DFT results

Within GGA-PBEsol, MoN [P63/mmc] (at 1.5 GPa) is found to have a basal-plane ρe-ph at 300 K of 10.96 μΩ-cm, a c-axis resistivity due to electron-phonon scattering at 300 K of 42.47 μΩ-cm, a λ of 0.628 and an electron mean free path at 300 K of 5.515 nm. AuNiPt4 [P4/mmm] was studied in HSE, where its magnetic moment per atom equals 0.3 Bohr magnetons per atom. Ir3V [P63/mmc] was studied in PET-OMat-S (machine-learned potential), where its lowest Γ-point phonon frequency excluding acoustic modes (imaginary reported as negative) equals 75.21 cm⁻¹. HfPbSi2CGe3 [Cm] was studied in GGA-PBEsol, where its lowest Γ-point phonon frequency excluding acoustic modes (imaginary reported as negative) equals 40.87 cm⁻¹. CuSc3Y3Si2 [P-62m] was studied in GGA-PBEsol (remark: doubtful), where its basal-plane ρe-ph at 300 K equals 216.1 μΩ-cm, its c-axis resistivity due to electron-phonon scattering at 300 K equals 217.6 μΩ-cm, its λ equals 0.626 and its electron mean free path at 300 K equals 1.133 nm. LiKSe [P-6m2] was studied in GGA-PBEsol, where its formation energy equals -1.1 eV per atom. Within PET-OMat-S (machine-learned potential), AgCu2Bi [Pmmn] is found to have a cell volume per atom of 18 Å³ per atom. fluorite-type Sn2Pt ((110) biaxial strain, ε∥ = +2.4%, ε⊥ = 0) was studied in HSE, where its lowest Γ-point phonon frequency excluding acoustic modes (imaginary reported as negative) equals 108.1 cm⁻¹.